First-principles data

Formula	Space group	Case	experiment	Functional	Remark	Result
Sc3Tc	P6_3/mmc	-	-	r2SCAN+rVV10	-	computed band gap 0.00 eV
ordered GaSb0.75P0.25	I-42m	-	-	r2SCAN+rVV10	-	density 5.37 g/cm³; energy above competing phases 30 meV/atom; cohesive energy 3.26 eV/atom
rocksaline MgMoN2	-	-	-	r²SCAN	-	lattice thermal conductivity in its best direction at 300 K by the Boltzmann equation in r2SCAN 67.26 W/(m K)
SnO(151) surface	Cmcm	-	-	r2SCAN+rVV10	perhaps lowered by a distortion	surface energy 0.24 J/m²
CaCuCd2	Cmcm	-	-	r²SCAN	-	resistivity at 300 K of a square wire 8 nm wide in r2SCAN, with any correction for spin-orbit coupling 25.2 μΩ cm; Drude lifetime of the electrons at 300 K 14.4 fs; phonon-limited resistivity at 77 K by Ziman's formula in r2SCAN, with any correction for spin-orbit coupling 2.77 μΩ cm; plasma energy in r2SCAN 4.87 eV; rise of the phonon-limited resistivity with temperature at 300 K in r2SCAN, with any correction for spin-orbit coupling 0.349 % per K; ratio of the highest to the lowest resistivity by direction in r2SCAN, with any correction for spin-orbit coupling 1.67
Hf3Co8Cu(10-11) surface	R3m	-	-	r²SCAN	-	surface energy 2.42 J/m²
Nb4Pd5(310) surface	I4/mmm	-	-	r²SCAN	-	surface energy 2.01 J/m²
LaAuO3	Pbcm	-	-	r²SCAN	-	shear modulus 51 GPa; Young's modulus 133 GPa
BaSnS2	P21/c	-	band gap 2.4 eV (monoclinic)	HSE	-	computed band gap 2.33 eV
Fe5Co6Al	P-3m1	-	-	r2SCAN, from the optical spectrum	-	plasma energy of the free electrons 5.79 eV
Y3Pd2Zn9	Immm	(121) surface	-	r²SCAN	-	work function 3.97 eV
Sb4As2Se3	P-3m1	-	-	r2SCAN+rVV10	-	net magnetic moment 0.00 μB per atom
CuMgInTe3	C222_1	temperature: 300	-	Boltzmann equation in the hybrid HSE06	-	mean lattice thermal conductivity in HSE06 at 300 K 6 W/(m K); lattice thermal conductivity in its worst direction at 300 K by the Boltzmann equation in HSE06 4.98 W/(m K); ratio of the best direction's lattice thermal conductivity to the worst's at 300 K by the Boltzmann equation in HSE06 1.36; mean width of the phonons, as a share of their frequency, at 300 K by the Boltzmann equation in HSE06 1.50 %; share of the lattice thermal conductivity that is tunnelling between modes at 300 K by the Boltzmann equation in HSE06 2.00 %
Sc5SbSe5	C2/m	-	-	r²SCAN	-	volume 23.0 Å³ per atom
ErCu6O8Cl	Fm-3m	-	-	r2SCAN+U	-	formation energy -1.31 eV per atom
Fe5Al4Si	P4/mmm	-	-	r2SCAN, with independent particles	-	film's extinction coefficient k at 365 nm 2.32; film's refractive index n at 365 nm 2.54
ordered In0.5Ga1.5O3	R3	temperature: 900, bands: hse06, carriers: electrons, doping: 19	-	perturbation theory (r2SCAN)	-	electronic permittivity, as AMSET was given it 4.2
Nd4SbTe3	Cmmm	-	-	r2SCAN+rVV10	-	volume 31.9 Å³ per atom
Li4Fe2Si3O10	C2/c	-	-	r2SCAN+U	-	lowest optical vibration at Γ 57 cm⁻¹
Ca2Hf7O16	R-3	-	-	an optimally tuned hybrid (PBE-based, with a spin-orbit correction)	-	computed excess of the least direct gap over the band gap, by the optimally tuned hybrid 0.03 eV
V2Mn3Ga(10-12) surface	P-3m1	-	-	r²SCAN	-	work function 4.53 eV
Y5AuTe4	I4/m	temperature: 300, mass of: Au, mass: 127.6	-	Boltzmann equation in r2SCAN, with Au's mass set to 127.6	-	mean width of the phonons, as a share of their frequency, at 300 K by the Boltzmann equation in r2SCAN, with one element's mass changed 0.93 %; share of the lattice thermal conductivity that is tunnelling between modes at 300 K by the Boltzmann equation in r2SCAN, with one element's mass changed 2.57 %; share of the heat-carrying phonons' scattering that is by four-phonon collisions at 300 K by the Boltzmann equation in r2SCAN, with one element's mass changed 11.9 %; free path beyond which half of the heat is carried at 300 K by the Boltzmann equation in r2SCAN, with one element's mass changed 26.6 nm
K2NaMoF6	Fm-3m	-	-	r2SCAN+U	-	shear modulus 25 GPa; Young's modulus 64 GPa
CaCu3Ge2	C2/m	-	-	r²SCAN	-	volume 16.6 Å³ per atom